1. amorphous SrTiO3, reaction Sr-O + H2O → Sr-OH + H-O of one molecule with one Sr-O bond, at one 2.63 Å bond picked for a low transition state, with the attacked Sr bonded to 7 O, and the leaving O to 1 Ti and 3 Sr at angles of 90°, 118° and 145° to the bond: rev-vdW-DF2 on r²SCAN+rVV10 geometries (remark: not checked against measurements; a learned potential made the glass; other bonds change too; the search is unsure in glasses with a metal) energy of the pre-reaction complex relative to the gas-phase molecule and the bare glass -0.93 eV
2. tetragonal (P42/nmc) ZrO2 with Ta on 12.5% of the cation sites and N on 6.25% of the anion sites, stress-free, one quasi-random Zr28Ta4O60N4 cell: HSE06 (remark: not checked against measurements) orientationally averaged ε_∞ 4.94
3. SiBr3 adsorbed on Si-terminated ZrSi2(021) (axes c < a < b): RPBE//rev-vdW-DF2 (remark: the same calculation in rev-vdW-DF2 missed its lab check) E_form (ref. HBr(g), SiH4(g), H2(g)) -2.33 eV
4. gas-phase dissociative electron attachment e⁻ + AsH2(vinyl) → AsH(vinyl)⁻ + H: ωB97M-V//ωB97X-D3(BJ) (remark: not checked against measurements) thermochemical threshold at 0 K 1.72 eV
5. amorphous Ta2O5 with 4.7 OH per 100 Å² of surface, reaction O-H* + MoO2Cl2 → O-MoO2Cl* + HCl at a full inhibitor layer of acetic acid (bound by AcOH + OH* → C2H3O2* + H2O; 3.9 per nm²), less one molecule per cell,, 1.27 nm² periodic slab, gas held at 10 Pa: transition-state theory on optB88-vdW//r²SCAN+rVV10 (remark: not checked against measurements; from a constrained structure, not a true saddle; one patch of a glass that a learned potential made; other bonds change too; the slab has a lower form; with estimated vibrations) log10 of the site-normalised net rate (s⁻¹) at 250 °C, parallel reactions not considered 0.4, log10 of the site-normalised net rate (s⁻¹) at 400 °C, parallel reactions not considered 1.6, log10 of the site-normalised net rate (s⁻¹) at 550 °C, parallel reactions not considered 1.0
6. bare tungsten(110), reaction [C5H14NSi]* + Hf(OiPr)4 → OiPr* + [C5H14NSi]Hf(OiPr)3* (Hf(OiPr)4 = tetraisopropoxohafnium) at a full inhibitor layer of (dimethylamino)trimethylsilane (bound by SiMe3(NMe2) → SiC5H14N* + ½ H2; 2.0 per nm²), simulation cell cross-section 1.48 nm²: r²SCAN+rVV10 (remark: not checked against measurements) apparent activation energy relative to the separated reactants 1.58 eV, surface reaction barrier starting from the adsorbed state 2.42 eV, ΔE_r for forming the adsorbed products from the non-interacting reactants 0.23 eV
7. clean Ge(111)-2×2 with adatoms, reaction SiH4(g) → SiH3* + H* (dissociative adsorption; SiH3 goes to the Ge rest atom and H to the Ge adatom) at an adatom and the nearest rest atom (bare Ge and bare Ge), 1.66 nm² cell: transition-state theory on r²SCAN+rVV10 (remark: this method missed its lab check on barriers) log10 r (r in s⁻¹ per free site), from the gas phase at 1 Torr and 300 °C -2.6, log10 r (r in s⁻¹ per free site), from the gas phase at 1 Torr and 400 °C -1.9, log10 r (r in s⁻¹ per free site), from the gas phase at 1 Torr and 500 °C -1.3, log10[k(300 °C)/s⁻¹], starting from the adsorbed state 3.8, log10[k(400 °C)/s⁻¹], starting from the adsorbed state 4.7, log10[k(500 °C)/s⁻¹], starting from the adsorbed state 5.4
8. interstitial-type H defect in an electrode/dielectric/electrode stack of Pt(111) and amorphous SiO2, site 10.4 Å from the electrode's outer plane (interface 1, in a-SiO2), 9.9×10¹³ /cm²: HSE06 (remark: one site in one model; a lone defect's would differ; includes a false magnetism of the electrode; far spins add noise; only one void was searched; not checked against measurements) E_f at the electrode's E_F (H2 molecule reference) 1.17 eV
9. monoclinic LaPt2Ge2 [P2_1/c, monoclinic], crystal structure from r²SCAN, cell edges b, c, a in order of increasing length: r²SCAN + SOC + Boltzmann transport with a constant mean free path (remark: not checked against measurements) orbital contribution to the transverse MR ratio (3-axis avg., B·λ = 100 T·nm) 3.7 %, orbital contribution to the transverse MR ratio (3-axis avg., B·λ = 1000 T·nm) 88 %, three-axis-averaged longitudinal orbital magnetoresistance at Bλ = 100 T·nm 1.8 %, three-axis-averaged longitudinal orbital magnetoresistance at Bλ = 1000 T·nm 28 %
10. Kr + Tc system (two neutral atoms in free space), lowest electronic state found, relative to the separated-atom limit: scalar-relativistic MP2 (remark: not checked against measurements) interatomic potential energy U(r) at r = 1 Å 192.0 eV, interatomic potential energy U(r) at r = 1.1 Å 123.6 eV, interatomic potential energy U(r) at r = 1.2 Å 80.59 eV, interatomic potential energy U(r) at r = 1.3 Å 53.30 eV, interatomic potential energy U(r) at r = 1.4 Å 35.57 eV, interatomic potential energy U(r) at r = 1.5 Å 23.75 eV
11. GaCl3 adsorbed on bare wurtzite ZnO(10-10), coverage 0.75 per nm², intact: r²SCAN+rVV10 shortest bond from adsorbate Cl to surface Zn 2.37 Å, shortest bond from adsorbate Ga to surface O 1.96 Å, largest Δd(Ga-Cl) on adsorption 0.250 Å
12. β-Ga2O3 (C2/m) with Cl on 5.56% of the O sites (3.2×10²¹ cm⁻³), periodic array of neutral dopants, site beside 3 Ga (1 of them tetrahedral), at the undoped r2SCAN lattice, no spin-orbit coupling: r2SCAN (remark: not checked against measurements) Fermi level relative to the conduction band minimum 1.803 eV
13. amorphous InGaZnO_x (In/Ga/Zn molar ratio 2/1/1), In atom (with a share of the trapped electrons; neighbours O at 2.08, 2.17, 2.18 and 2.22 Å; nearest metal Zn at 2.65 Å; 1.86 Å from the defect) at an O vacancy (charge 0; the missing O was bonded to 3 In and 1 Zn; nearest metals Zn at 1.8 Å, In at 1.9 Å, In at 2.1 Å, In at 2.2 Å and In at 3.6 Å): r2SCAN (remark: such values missed their lab check, which had only other elements; a learned potential made the glass; includes a lasting rearrangement of the glass) ¹¹⁵In quadrupolar coupling constant C_Q -198 MHz, EFG tensor asymmetry 0.72
14. monoclinic HfO2 [P21/c], N on O's site, charge -1, at a 4-fold site of O, C1 symmetry, atom: the defect's N, with 4 Hf and 2 O as neighbours: HSE06 at r²SCAN's lattice Einstein frequency along the stiffest axis (all other atoms fixed) 672 cm⁻¹
15. InP (F-43m) with Ge on 3.12% of the P sites (6.1×10²⁰ cm⁻³), periodic array of neutral dopants, at the undoped r2SCAN+rVV10 lattice, no spin-orbit coupling: r2SCAN (remark: the same calculation in HSE06 missed its lab check) doping-induced increase in optical bandgap 0.191 eV, optical m* for p-type carriers 0.513 m_0, unscreened free-carrier plasma energy 1.28 eV
16. second TS of Si-N bond scission by the NH2O⁻ ion in aqueous solution (Si(NH2)2F-NHSiH3 cluster model of silicon nitride), 3 further explicit waters, etchant at 1 mol/L, associative path; at this point: H transfer: ωB97M-V/SMD//B3LYP-D4 Si–N(leaving group) Wiberg bond index 0.74, net atomic charge of the silicon centre from intrinsic atomic orbitals 1.79 e, charge of the departing N atom in the intrinsic atomic orbital basis -1.18 e
17. rhombohedral Cs-Au-Sn compound Cs4Au7Sn2 [R-3m, rhombohedral], r2SCAN lattice parameters and atomic positions: r²SCAN + Boltzmann transport with a constant relaxation time (remark: this method missed its lab check on Hall coefficients for a constant mean free path; a component's sign depends on the scattering that is assumed) ordinary low-field Hall coefficient R_H for B ∥ a at 295 K (negative for electrons) -1.14 ×10⁻¹⁰ m³/C, low-field ordinary Hall coefficient R_H at 295 K for B ∥ c -28.5 ×10⁻¹⁰ m³/C, orientation-averaged normal Hall coefficient at 295 K (low field, negative for n-type conduction) -10.3 ×10⁻¹⁰ m³/C
18. interstitial N2 in a-InGaZnO with In:Ga:Zn = 10:1:1, charge 0, as an N2 molecule, with N bonded to In at 2.64 Å, and N bonded to In at 2.47 Å: r2SCAN (remark: a learned potential made the glass) N–N bond length 1.096 Å, highest harmonic wavenumber of the defect with the host atoms frozen 2359 cm⁻¹, mean Bader charge on those nitrogen atoms -0.06 e
19. amorphous Al2O3 with 7.2 OH per 100 Å² of surface, reaction [C2H5O]* + Mo(NtBu)2(NMe2)2 → NMe2* + [C2H5O]Mo(NtBu)2(NMe2) (Mo(NtBu)2(NMe2)2 = bis(tert-butylimido)bis(dimethylamido)molybdenum) at a full inhibitor layer of ethanol (bound by EtOH + OH* → C2H5O* + H2O; 5.4 per nm²), 1.11 nm² periodic slab, gas held at 10 Pa: transition-state theory on HSE06-D3(BJ)//r²SCAN+rVV10 (remark: not checked against measurements; crowded by its periodic images; from a constrained structure, not a true saddle; one patch of a glass that a learned potential made; the constraint may raise the top; the products lie above the transition state; the slab has a lower form; with estimated vibrations) Arrhenius activation energy E_a with the adsorbed state as initial state, T = 250 °C 2.05 eV, lg(k/s⁻¹) for the reaction starting from the adsorbed state, 250 °C -9.6
20. (111) face of bare copper, ordered monolayer of the amine C6H7N (R-NH2 → RNH2*, R = phenyl), 4.55 molecules/nm², 2 per cell: r²SCAN+rVV10 on rev-vdW-DF2 geometries (remark: not checked against measurements) work function Φ of the uncoated substrate 4.95 eV
21. gaseous HOPHO: ωB97M-V//ωB97X-D3(BJ) (remark: not checked against measurements) adiabatic IE 8.22 eV
22. alpha-quartz SiO2 [P3221], S on O's site, charge +1, spin 1/2, about C1 symmetry, nucleus: O with 2 Si at 1.62 Å, 3.11 Å from the atom with the most spin: PBEsol on HSE06 geometries isotropic ¹⁷O hyperfine constant A_iso -9.02 MHz, oxygen-17 anisotropic hyperfine constant b, defined by A∥ = a + 2b -5.20 MHz, ¹⁷O quadrupolar coupling constant C_Q -4.94 MHz, net spin within the atom's Voronoi cell 0.034 electrons
23. one Pd atom on free-standing monolayer h-BN with a single B vacancy, at 6% biaxial tension, relaxed adsorption geometry: r²SCAN+rVV10 (remark: this method missed its lab check) atom-to-midplane distance of the sheet 0.80 Å
24. stepped 4H-SiC(000-1) surface with bilayer steps, H-terminated except at the reaction site, reaction CH3* → CH2* + H* (decomposition of an adsorbed fragment; the group's H moves to a surface Si atom that is two bonds from its site) at two neighbouring atoms of a step's edge (Si-CH3 and bare Si), periodic surface cell, 2.62 nm²: transition-state theory on HSE06-D3(BJ)//r²SCAN+rVV10 (remark: r2SCAN+rVV10 missed its lab check on barriers) base-10 logarithm of the barrier-crossing rate constant in s⁻¹ at 1100 °C 8.2, base-10 logarithm of the barrier-crossing rate constant in s⁻¹ at 1350 °C 9.0, base-10 logarithm of the barrier-crossing rate constant in s⁻¹ at 1600 °C 9.5
25. amorphous InGaZnO_x (In/Ga/Zn molar ratio 1/3/6), Zn atom (bonded to 5 O; 3.98 Å from the defect) at interstitial H (charge -1; as a hydroxyl; nearest metals Zn at 2.4 Å, Zn at 2.5 Å, Ga at 2.8 Å, Ga at 2.9 Å and Zn at 2.9 Å): r2SCAN (remark: such values missed their lab check; a learned potential made the glass; it may ionize in a larger cell; metals trap two of the electrons, and in HSE06 such forms are almost never as stable as charge +1) ⁶⁷Zn C_Q -10.4 MHz, EFG tensor asymmetry 0.83
26. transition structure of the gas-phase MoF6 + Si(NH2)(OSiH3)3 → Mo(NHSi(OSiH3)3)F5 + HF reaction, singlet path; second reactant: a molecular model of an amino group on oxide; surface modeled: silicon oxynitride: ωB97X-D3(BJ) r(H–F) for the bond being formed 1.04 Å, Mayer bond order of the developing hydrogen–fluorine bond 0.68
27. Mo(NH)Br2_ads → MoBr2_ads + NH_ads on Mo2N(001) (β phase, Mo/N surface termination): harmonic transition-state theory on rev-vdW-DF2 (remark: this method missed its lab check on barriers; the saddle has no imaginary mode on a rigid slab) log10 of the forward rate coefficient in s⁻¹ at 200 °C 6.0, log10 of the forward rate coefficient in s⁻¹ at 300 °C 7.3, log10 of the forward rate coefficient in s⁻¹ at 400 °C 8.2, log10 of the reverse rate coefficient in s⁻¹ per surface site at 300 °C, for unit coverages of the reacting species 4.8
28. HF attack on the germanium model cluster GeH2(GeH3)-GeH3 with Ge–Ge bond rupture in aqueous solution, microsolvated by 3 additional H2O, c(etchant) = 1 mol/L, direct path without an adduct: ωB97M-V/SMD//B3LYP-D4 (remark: this method missed its lab check; ωB97M-V's barriers for Ge and SiGe are far above those from measured etch rates) gas-phase electronic contribution to ΔG‡ at 25 °C 153.8 kJ/mol, solvation contribution to the Gibbs free energy of activation (implicit solvent, 25 °C) -34.0 kJ/mol, ZPE contribution to ΔG‡ at 25 °C -7.9 kJ/mol, thermal enthalpy contribution to ΔG‡ at 25 °C 2.6 kJ/mol, −TΔS‡ at 25 °C 45.3 kJ/mol
29. a shorted capacitor of polar (Pca21) Hf0.5Zr0.5O2 (001) between RhAl(110) electrodes, 8 cation planes thick, ordered alloy, CsCl-type RhAl strained to fit the film, abrupt single-domain model, polarization counted from cubic fluorite, polarized from bottom to top, with one O moved from the film's outermost layer into the electrode at the top interface, one per 79 Å², neutral cell, planes counted from the interface that the polarization points away from: r²SCAN+rVV10 (remark: not checked against measurements; an electrode reconstructed; the defect is spread over several sites) cation ⟨q_Bader⟩ in cation layer 1 2.51 e, cation ⟨q_Bader⟩ in cation layer 2 2.67 e, cation ⟨q_Bader⟩ in cation layer 3 2.67 e, cation ⟨q_Bader⟩ in cation layer 4 2.67 e, cation ⟨q_Bader⟩ in cation layer 5 2.67 e, cation ⟨q_Bader⟩ in cation layer 6 2.67 e
30. hexagonal yttrium nickel boride (Y3Ni7B2) [P6_3/mmc, hexagonal], r2SCAN lattice parameters and atomic positions: r²SCAN + SOC + Boltzmann transport with a constant mean free path (remark: not checked against measurements) orbital contribution to the transverse MR ratio (3-axis avg., B·λ = 100 T·nm) 3.8 %, orbital contribution to the transverse MR ratio (3-axis avg., B·λ = 1000 T·nm) 69 %, three-axis-averaged longitudinal orbital magnetoresistance at Bλ = 100 T·nm 1.6 %, three-axis-averaged longitudinal orbital magnetoresistance at Bλ = 1000 T·nm 21 %
31. gas-phase reaction Al(CH3CH(CH2)CH3)2(Me-amd) → Al(CH3NC(CH2)NCH3)(CH3CH(CH2)CH3) + CH3CH(CH3)CH3, Me-amd: N,N'-dimethylacetamidinate: r²SCAN+rVV10//PBE0-D3(BJ) (remark: not checked against measurements) Δ_rH(298 K) 132.6 kJ/mol
32. C15 LaOs2 [Fd-3m, cubic], r2SCAN lattice parameters and atomic positions: HSE06 ballistic conductance per unit area across the (001) plane 0.631 ×10¹⁵ S/m², ballistic conductance per unit area across the (110) plane 0.638 ×10¹⁵ S/m², ballistic conductance per unit area across the (111) plane 0.649 ×10¹⁵ S/m²